First-principles data

the reaction CH3C(O)CHC(CH2)O* + O* → CH2C(O)CHC(CH2)O* + OH* on Ru(0001)
functional: harmonic transition-state theory on r²SCAN+rVV10//rev-vdW-DF2
remark: the same calculation in rev-vdW-DF2 missed its lab check on barriers; the barrier may be too low, as DFT didn't follow the whole path
log10(k$_f$/s⁻¹) at 200 °C, per site at unit coverages: -1.1
log10(k$_f$/s⁻¹) at 300 °C, per site at unit coverages: 1.3
log10(k$_f$/s⁻¹) at 400 °C, per site at unit coverages: 3.0
log10 of the reverse rate constant in s⁻¹ at 300 °C, per site at unit coverages: 2.9

alpha-quartz SiO$_2$ (P3$_2$21, #154), vacancy–H defect pair (V$_{Si}$–H$_{i}$), charge -2, spin 1/2, about C1 symmetry, nucleus: O with 2 Si at 1.58 to 1.87 Å, 2.3 Å from the atom with the most spin
functional: DD-PBE0 on HSE06 geometries
¹⁷O Fermi contact term: -60.7 MHz
A$_{dip}$(¹⁷O) (A∥ = A$_{iso}$ + 2A_dip): -9.93 MHz
¹⁷O C$_Q$: -5.88 MHz
Voronoi spin population of the atom: 0.056 electrons

amorphous InGaZnO4, Zn atom (bonded to 5 O at 1.97 to 2.29 Å), defect-free, quenched sample 4
functional: LAK on r²SCAN geometries
remark: such values missed their lab check; a learned potential made the glass
⁶⁷Zn NMR quadrupolar coupling parameter C_Q: -24.3 MHz

monoclinic HfO$_2$, Mg–vacancy defect pair (MgHf–VO), charge +1, spin 1/2, on the O site with 3 Hf at a mean 2.08 Å, about C1 symmetry, nucleus: O with 2 Hf at 2.00 to 2.10 Å and 1 Mg at 2.11 Å, 2.57 Å from the atom with the most spin
functional: PBEsol on HSE06 geometries
remark: this charge is never the stable one
¹⁷O Fermi contact term: -14.9 MHz
A$_{dip}$(¹⁷O) (A∥ = A$_{iso}$ + 2A_dip): -20.9 MHz
¹⁷O C$_Q$: 2.10 MHz
Voronoi spin population of the atom: 0.135 electrons

diamond cubic Si (Fd-3m), C on Si's site next to a vacancy of Si, charge -1, spin 1/2, about Cs symmetry, nucleus: Si with 4 Si at 2.36 Å, 3.8 Å from the atom with the most spin
functional: DD-PBE0 on HSE06 geometries
remark: the isotropic part lacks core polarization
²⁹Si isotropic hyperfine coupling constant: -24.3 MHz
silicon-29 dipolar hyperfine coupling constant (A∥ − A$_{iso}$)/2: -4.70 MHz

clean TiN(100), ordered monolayer of the phosphonic acid C8H19O3P (R-PO(OH)2 → RPO3* + H2, R = octyl), packing density 3.2 molecules/nm², 2 per supercell
functional: optB88-vdW on rev-vdW-DF2 geometries
remark: not checked against measurements; noisy by about 0.05 eV
bare-surface work function Φ$_0$: 3.19 eV

amorphous Si$_3$N$_4$ with 4.3 NH$_2$ and 4.3 NH per 100 Å² of surface, reaction N-H* + Mo(NMe2)4 → N-Mo(NMe2)3* + HNMe2 (Mo(NMe2)4 = tetrakis(dimethylamido)molybdenum) at a full inhibitor layer of acetic acid (bound by AcOH + NH2* → C2H3O2* + NH3; 4.3 per nm²), 1.16 nm² surface unit cell
functional: r²SCAN+rVV10
remark: one patch of a glass that a learned potential made; the slab has a lower form
reacting H-N distance at the transition state (shorter of two): 1.28 angstrom
transition-state H-N distance of the reacting pairs, longer of the two: 1.35 angstrom
reacting Mo-N distance at the transition state (shorter of two): 2.24 angstrom
transition-state Mo-N distance of the reacting pairs, longer of the two: 3.53 angstrom

elementary step CCHCHCHCCC* + * → CCCHCHCCC* + H* on Mo(110)
functional: harmonic transition-state theory on optB88-vdW//rev-vdW-DF2
remark: the same calculation in rev-vdW-DF2 missed its lab check on barriers; the barrier may be far too high, as the path may not begin at the reactant's lowest pose
200 °C forward rate constant, log10(k/s⁻¹): 7.9
300 °C forward rate constant, log10(k/s⁻¹): 8.8
400 °C forward rate constant, log10(k/s⁻¹): 9.4
log10 of the reverse rate constant in s⁻¹ at 300 °C, per site at unit coverages: 3.8

SiH$_2$CH$_3$* dissociation to SiHCH$_3$* + H* over the hexagonal MoSi$_2$(10$\bar{1}$1) surface with Si termination
functional: rev-vdW-DF2
remark: this method missed its lab check
reaction barrier measured from the adsorbed reactant: 0.24 eV

the second intermediate in the aqueous cleavage of the Si-H bond of Si(OH)3-H by OH⁻, 3 further explicit waters, etchant at 1 mol/L, associative path; at this point: with the bond broken and a new group on the center
functional: B3LYP-D4/C-PCM
r(Si–H_leaving): 4.230 angstrom

hexagonal MoP (molybdenum phosphide) (P$\bar{6}$m2, #187), freestanding 0.8-nm-thick (0001)-oriented thin film, 5 atomic layers, Mo-terminated on both sides, ordered Cl adlayer of 5.5 atoms/nm² on the top surface, T = 300 K, transport along [1$\bar{1}$00]
functional: PBEsol + non-self-consistent spin-orbit coupling on rescaled r²SCAN geometries
remark: not checked against measurements; the adsorbed atoms are so close that they probably repel and overlap
ballistic conductance per unit width: 7.54 G₀/nm
ballistic conductance per unit cross-sectional area: 0.740 ×10¹⁵ S/m²
ballistic conductance per area normalized to the bulk value: 1.19
conductivity relative to bulk at the same constant relaxation time: 0.510

N_O substitutional defect in an Ru(0001)/amorphous HfO$_2$/Ru(0001) metal-insulator-metal stack, 1.4 angstrom from the electrode's outer atomic plane at interface no. 1, bonding partners 3 Hf and 1 Ru, 10.5×10¹³ per square centimetre
functional: LAK
remark: one site in one model; the defect moves or rebonds away from this site; includes a wider rearrangement of the stack; far spins add noise; not checked against measurements
defect formation energy for electrons exchanged with the electrode Fermi level, with respect to N$_2$ and O$_2$ molecules: 3.00 eV

reaction RhH(PF3)4(g) + AlI3(g) + H2(g) → RhAl(s) + 4 PF3(g) + 3 HI(g)
functional: ωB97M(2) with measured sublimation enthalpies and rev-vdW-DF2's formation energy of the solid
remark: the same calculation in ωB97M-V missed its lab check
enthalpy change of the reaction at 298 K: 2.86 eV

the aqueous oxidation of the Ge-H bond of Ge(SiH3)F2-H (a cluster model of SiGe) by H2O2, 3 further explicit waters, etchant at 1 mol/L, multistep oxidation
functional: ωB97M-V/C-PCM//B3LYP-D4
remark: this method missed its lab check
ΔG(separated reactants → reactant complex) at 25 °C: 16.8 kJ mol⁻¹
free energy of the adduct intermediate relative to the isolated reactants at 25 °C: 51.3 kJ mol⁻¹
free energy of the product complex with respect to the isolated reactants at 25 °C: -371.0 kJ mol⁻¹

As dangling bond (backed by one As, one Ga and one In) with added H near the interface of Al2O3 on As-terminated In0.5Ga0.5As(001), interface 1 (Al$_2$O$_3$ on the upper As-terminated In$_{0.5}$Ga$_{0.5}$As(001) face), 0.9 Å into the In$_{0.5}$Ga$_{0.5}$As
functional: TASK
remark: one site in one model; a lower structure may be missing; includes a wider rearrangement of the stack; the defect moves or rebonds away from this site; the same calculation in HSE06 missed its lab check
(0/-2) charge transition level above the VBM of In$_{0.5}$Ga$_{0.5}$As: 0.38 eV

pristine NiAl(110), MoCl5 adsorbed on a full inhibitor layer of aniline (bound by aniline → C6H6N* + ½ H2; 4.3 per nm²), less one molecule per cell,, surface cell area 0.92 nm², p = 10 Pa
functional: transition-state theory on optB88-vdW//r²SCAN+rVV10
remark: not checked against measurements; the inhibitors move aside, over an unknown barrier; with estimated vibrations
log10(equilibrium coverage) of the molecularly adsorbed species at 400 °C, as a fraction of sites and with reactions neglected: 0.0